Calculated properties

## amorphous In-Ga-Zn-O (In:Ga:Zn = 4:1:1), O atom (neighbours In at 2.03 Å (which has 5 O), In at 2.12 Å (5 O), In at 2.17 Å (5 O); 2.7 Å from the defect) at an O vacancy (charge 0; the missing O was bonded to 3 In; nearest metals In at 1.7 Å, In at 2.1 Å, In at 2.5 Å, In at 3.1 Å and In at 3.1 Å)
r²SCAN ΔSCF results
remark: not checked against measurements; a learned potential made the glass; it may ionize in a larger cell
O 1s BE shift vs. mean O BE of the defect-free film: -0.48 eV

## amorphous In-Ga-Zn oxide (In:Ga:Zn = 2:2:1), hydroxyl's O at interstitial H (charge +1)
r²SCAN ΔSCF results
remark: a learned potential made the glass; without the cell's charged background, about 0.2 eV higher per unit of positive charge; some sites include a lasting rearrangement of the glass
average O 1s binding energy shift of 33 sites with respect to the O average in the defect-free film: 1.37 eV
O 1s chemical shift with respect to the average O 1s binding energy in the defect-free film, lowest of 33 sites: 0.33 eV
O 1s binding energy minus its mean over O atoms in the defect-free film, highest of 33 sites: 2.24 eV

## hydroxyl-covered monoclinic HfO₂(001) with a bridging OH density of 7.6 × 10¹⁴ cm⁻², O atom (in Cl2HHfO; bonded to H and Hf, and to Hf of the surface) of the adsorbed product of the step O-HfCl3* + H2O → O-HfCl2(OH)* + HCl (earlier: HfCl4 binds at O-H and loses Cl as HCl), surface concentration Γ = 0.95 nm⁻²
HSE06 ΔSCF on r²SCAN+rVV10 geometries results
remark: not checked against measurements; the product may have lower forms
O 1s core-level shift with respect to O bound to 2 H atoms in gaseous H₂O: -2.65 eV

## (101)-oriented α-cristobalite SiO₂ with a single-silanol surface concentration of 4.9 × 10¹⁴ cm⁻², O atom (in C4H12NO3Si; bonded to 2 O) of the adsorbed product of the step O-SiH2(NEt2)* + O3 → O-SiH(NEt2)(OOOH)* (earlier: SiH2(NEt2)2 binds at O-H and loses NEt2 as HNEt2), surface concentration Γ = 0.61 nm⁻²
HSE06 ΔSCF on r²SCAN+rVV10 geometries results
remark: not checked against measurements; the product may have lower forms; less sure, as electrons probably drifted into a level that the hole pulls down
oxygen 1s core-level binding-energy shift relative to O bonded to 2 O in gaseous O₃: -6.27 eV

## β-Ga2O3 [C2/m], Zn on Ga's site next to a vacancy of O, charge +1, on the O site with 3 Ga at 1.84 to 1.94 Å and the Ga site with 4 O at 1.84 to 1.87 Å, atom: O with 2 Ga at 1.82 to 1.90 Å and 1 Zn at 1.84 Å, 1.8 Å from the defect
PBEsol ΔSCF on r²SCAN geometries results
remark: such values missed their lab check
O 1s core-level shift relative to the same site in the perfect crystal: -0.07 eV
O 1s binding energy minus its site-averaged value in the defect-free lattice: 0.04 eV

## amorphous In-Zn oxide (In:Zn = 2:1), O atom (neighbours Zn at 1.90 Å (which has 4 O), Zn at 2.08 Å (4 O), In at 2.17 Å (5 O), In at 2.47 Å (5 O); 2.8 Å from the defect) at interstitial H (charge -1; as H on metal; nearest metals In at 1.9 Å, In at 2.0 Å, Zn at 2.9 Å, In at 3.1 Å and In at 3.1 Å)
HSE06 ΔSCF on r²SCAN geometries results
remark: not checked against measurements; a learned potential made the glass; usually not the lowest form at this charge; without the cell's charged background, about 0.2 eV higher per unit of positive charge
O 1s BE shift vs. mean O BE of the defect-free film: -0.75 eV

## 4H-carborundum [P6₃mc, #186], Mg–O defect pair (Mg_Si–Oᵢ), 4H polytype, charge 0, on the C site with 4 Si at 1.88 to 1.90 Å and the Si site with 4 C at 1.88 to 1.89 Å, atom: O with 1 C at 1.32 Å, 1 Si at 1.67 Å and 1 Mg at 1.97 Å, part of the defect
r²SCAN ΔSCF results
remark: such values missed their lab check; less sure, as charge may have moved towards the hole
O 1s core-level shift with respect to O_C in the +2 charge state: -1.13 eV
final-state component of the O 1s CLS (vs. O_C with q = +2): 0.52 eV

## hydroxylated (0001) surface of hexagonal La₂O₃ with 10.0 OH groups per nm², O atom (bonded to C, and to 2 La of the surface) of intact adsorbed acetic acid, surface concentration Γ = 0.83 nm⁻²
HSE06 ΔSCF on r²SCAN+rVV10 geometries results
remark: its lab check passed, but had no case like this; one of several forms of this termination; the surface is metastable, as it has a lower form; the substrate's O line converged slowly; at best metastable, as a reacted form is lower; a bond of the surface opens; a little less sure, as it converged slowly
O 1s binding energy shift relative to the substrate peak: 2.22 eV

## interface model of monoclinic HfO₂(001) on a-SiO₂, O atom (bonded to 1 H at 0.96 Å, 1 Si at 1.69 Å and 1 Hf at 2.40 Å; bonded to the added H; 1.0 Å into the amorphous SiO2 from the interface) at an O vacancy with added 2 H (charge +4; 0.5 Å into the amorphous SiO2 from the interface) in a stack
HSE06 ΔSCF results
remark: atoms' shifts narrowly missed their lab check; one small model of the interface; atoms move off their sites; the passivant doesn't stay bonded at the defect
defect-induced shift in the O 1s binding energy of the same atom: 4.44 eV

## amorphous HfO2 on monolayer WS2, O atom (bonded to 4 Hf at 2.02 to 2.71 Å; 2.3 Å from the defect's centre; 4.8 Å into the amorphous HfO2 from the interface) at an O vacancy (charge 0; 5.2 Å into the amorphous HfO2 from the interface) in a stack
HSE06 ΔSCF on HSE06+D3(BJ) geometries results
remark: atoms' shifts narrowly missed their lab check; one small model of the interface
O 1s BE shift (reference: mean peak position inside the amorphous HfO₂, defect absent): 0.35 eV

## ordered Hf₀.₅Zr₀.₅O₂ [Pc, #7], Ga–Ta defect pair (Ga_Hf–Ta_Hf), polar orthorhombic phase, Hf and Zr in alternate (001) planes, charge -2, atom: O with 1 Ta at 1.90 Å, 2 Zr at 2.13 to 2.23 Å and 1 O at 2.43 Å, 1.9 Å from the defect
r²SCAN ΔSCF results
remark: such values missed their lab check
O 1s core-level shift relative to the same site in the perfect crystal: -0.78 eV
O 1s binding energy minus its site-averaged value in the defect-free lattice: -0.56 eV
initial-state contribution to the O 1s core-level shift relative to the same site in the perfect crystal: -0.53 eV
ΔE_B(O 1s) due to final-state effects (vs. the same site in the pristine host): -0.25 eV

## pristine GaN(101̄0), O atom (bonded to C) of intact adsorbed CoCp(CO)2, surface concentration Γ = 1.01 nm⁻²
r²SCAN ΔSCF on r²SCAN+rVV10 geometries results
remark: not checked against measurements
core-level O 1s binding-energy shift (relative to O bonded to C in gaseous CoCp(CO)2): -0.73 eV
initial-state part of the O 1s shift (relative to O bonded to C in gaseous CoCp(CO)2): 0.94 eV
final-state (screening) part of the O 1s shift (relative to O bonded to C in gaseous CoCp(CO)2): -1.67 eV

## amorphous In-Ga-Zn-O (In:Ga:Zn = 10:1:1), O atom (neighbours In at 2.09 Å (which has 5 O), In at 2.18 Å (5 O), In at 2.25 Å (5 O), In at 2.35 Å (5 O); 2.8 Å from the defect) at interstitial H (charge -1; as H on metal; nearest metals In at 1.9 Å, In at 2.2 Å, Ga at 2.9 Å, Zn at 2.9 Å and In at 3.1 Å)
HSE06 ΔSCF on r²SCAN geometries results
remark: not checked against measurements; a learned potential made the glass; usually not the lowest form at this charge; without the cell's charged background, about 0.2 eV higher per unit of positive charge
O 1s BE shift vs. mean O BE of the defect-free film: 0.09 eV

## amorphous oxide of In and Zn in the atomic ratio 1:5, O atom (neighbours Zn at 1.94 Å (which has 4 O), Zn at 1.98 Å (4 O), Zn at 2.02 Å (3 O), Zn at 2.07 Å (4 O); 2.95 Å from the defect) at an O vacancy holding one H (charge +1; as H on metal; the missing O was bonded to 1 In and 3 Zn; nearest metals Zn at 2.0 Å, Zn at 2.2 Å, In at 2.6 Å, Zn at 2.7 Å and Zn at 3.2 Å)
LAK ΔSCF on r²SCAN geometries results
remark: not checked against measurements; a learned potential made the glass; without the cell's charged background, about 0.2 eV higher per unit of positive charge
O 1s BE shift vs. mean O BE of the defect-free film: -0.04 eV

## amorphous In-Ga-Zn oxide (In:Ga:Zn = 2:3:1), O atom (neighbours Ga at 1.84 Å (which has 4 O), Ga at 1.86 Å (4 O), Zn at 2.01 Å (5 O)), defect-free, quenched sample 3
HSE06 ΔSCF on r²SCAN geometries results
remark: not checked against measurements; a learned potential made the glass
O 1s BE shift vs. mean O BE of the defect-free film: -0.03 eV

## orthorhombic Hf0.5Zr0.5O2 between TiN(111) electrodes, added O atom (bonded to 6 Ti at 2.21 to 2.24 Å; 3.5 Å into the electrode from the electrode's outer plane that the polarization points towards) at O on N's site (3.5 Å into the electrode from the electrode's outer plane that the polarization points towards) in a stack
LAK ΔSCF on r²SCAN geometries results
remark: atoms' shifts narrowly missed their lab check; one small model of the interface; the stack's own moments are left out; the shift's zero is unsure by a few tenths of an eV; includes this model's interface dipole
oxygen 1s binding-energy shift relative to the mean line of defect-free orthorhombic Hf₀.₅Zr₀.₅O₂ atoms 3 to 5.5 Å from the metal: -0.21 eV

## (110) silicon with HfO₂ over an interlayer of SiO₂, O atom (bonded to 3 Hf at 2.01 to 2.04 Å; 2.2 Å from the defect's centre; 1.3 Å into the amorphous HfO2 from the SiO2/HfO2 interface nearest the channel's upper face) at an O vacancy (charge 0; 0.6 Å into the amorphous SiO2 from the SiO2/HfO2 interface nearest the channel's upper face) in a stack
HSE06 ΔSCF results
remark: atoms' shifts narrowly missed their lab check; one small model of the interface; includes this model's interface dipole
ΔBE of O 1s (reference: mean line inside the a-SiO₂ on top of the channel, defect absent): -1.34 eV

## SiO₂/Si₃N₄ interface, O atom (bonded to 1 Si at 1.62 Å and 1 As at 1.90 Å with an angle of 119°; bonded to the added As; 0.8 Å into the amorphous Si3N4 from the interface) at a Si dangling bond (backed by two N and one O) with As in place of the Si (charge -2; at the interface) in a stack
PBEsol ΔSCF on HSE06 geometries results
remark: atoms' shifts narrowly missed their lab check; one small model of the interface; includes this model's interface dipole
O 1s BE shift (reference: mean peak position inside the amorphous SiO₂, defect absent): -3.08 eV
O 1s binding energy shift due to initial-state effects, relative to the line averaged over the interior of the amorphous SiO₂ before the defect is introduced: -1.80 eV
O 1s CLS, screening part (ref. mean line inside defect-free a-SiO₂): -1.28 eV

## amorphous InGaZnO4 (cooled at 3 K/ps), O atom (neighbours Ga at 1.87 Å (which has 4 O), In at 2.15 Å (6 O), In at 2.16 Å (4 O); 2.44 Å from the defect) at interstitial H (charge -1; as H on metal; nearest metals Ga at 1.8 Å, In at 1.9 Å, Ga at 2.6 Å, In at 2.8 Å and Zn at 3.5 Å)
r²SCAN ΔSCF results
remark: not checked against measurements; a learned potential made the glass; usually not the lowest form at this charge; includes a lasting rearrangement of the glass; without the cell's charged background, about 0.2 eV higher per unit of positive charge
O 1s BE shift vs. mean O BE of the defect-free film: -0.64 eV

## amorphous In₂O₃ (a-In₂O₃), O atom (neighbours In at 2.11 Å (which has 6 O), In at 2.21 Å (5 O), In at 2.29 Å (5 O), In at 2.38 Å (4 O); 2.97 Å from the defect) at an O vacancy holding one H (charge -1; as H on metal; the missing O was bonded to 4 In; nearest metals In at 1.9 Å, In at 2.2 Å, In at 2.4 Å, In at 2.4 Å and In at 3.4 Å)
LAK ΔSCF on r²SCAN geometries results
remark: not checked against measurements; a learned potential made the glass; it may ionize in a larger cell; metals trap two of the electrons, and in HSE06 such forms are almost never as stable as charge +1; includes a lasting rearrangement of the glass; without the cell's charged background, about 0.2 eV higher per unit of positive charge
O 1s BE shift vs. mean O BE of the defect-free film: -0.27 eV

## monoclinic zirconium(IV) oxide, Ge–Sr defect pair (Ge_Zr–Sr_Zr), charge -2, atom: O with 1 Ge at 1.81 Å, 1 Zr at 2.10 Å and 1 Sr at 2.39 Å, 1.8 Å from the defect
PBEsol ΔSCF on r²SCAN geometries results
remark: such values missed their lab check
O 1s core-level shift relative to the same site in the perfect crystal: -0.55 eV
O 1s binding energy minus its site-averaged value in the defect-free lattice: -0.77 eV

## amorphous In-Ga-Zn-O (In:Ga:Zn = 1:1:4), O atom (neighbours Ga at 1.94 Å (which has 4 O), Ga at 1.94 Å (4 O), Zn at 2.06 Å (4 O), In at 2.25 Å (5 O); 3.15 Å from the defect) at an O vacancy holding two H (charge 0; as two H on metals; the missing O was bonded to 2 In and 2 Zn; nearest metals In at 2.0 Å, Zn at 2.1 Å, Zn at 2.2 Å, In at 2.9 Å and Ga at 3.1 Å)
LAK ΔSCF on r²SCAN geometries results
remark: not checked against measurements; a learned potential made the glass
O 1s BE shift vs. mean O BE of the defect-free film: 0.62 eV

## Al2O3 on GaN(0001), O atom (bonded to 3 Al at 1.73 to 1.86 Å; 2.4 Å from the defect's centre; 3.4 Å into the amorphous Al2O3 from the interface at the N face (000-1) of GaN) at interstitial H (charge -1; 5.2 Å into the amorphous Al2O3 from the interface at the Ga face (0001) of GaN) in a stack
r²SCAN ΔSCF on HSE06 geometries results
remark: atoms' shifts narrowly missed their lab check; one small model of the interface; the glass has partly ordered; atoms move off their sites
defect-induced shift in the O 1s binding energy of the same atom: -0.98 eV

## HfO₂/SiO₂ (both amorphous) between (001)-oriented TiN electrodes with O added at an areal density of 1.7 nm⁻², O atom (bonded to 2 Hf at 2.05 to 2.14 Å and 1 Ti at 2.06 Å; 2.8 Å from the defect's centre; 2.1 Å into the amorphous HfO2 from the electrode's outer plane) at an N vacancy (in the electrode's outer plane against the amorphous HfO2) in a stack
PBEsol ΔSCF on r²SCAN geometries results
remark: atoms' shifts narrowly missed their lab check; one small model of the interface; the stack has a lower, rebuilt form; the shift's zero is unsure by a few tenths of an eV
O 1s core-level shift relative to the mean binding energy 3 to 5.5 Å from the metal in defect-free amorphous HfO₂: -0.67 eV
initial-state contribution to the O 1s core-level shift relative to the average line 3 to 5.5 Å from the metal in defect-free amorphous HfO₂: -0.31 eV
final-state component of the O 1s CLS vs. the mean line in defect-free a-HfO₂ at 3–5.5 Å from the metal: -0.36 eV